Calculated properties

DFT-LDA predicts that hexagonal YAlO<sub>3</sub> has a calculated minimum direct band gap of 3.919 eV.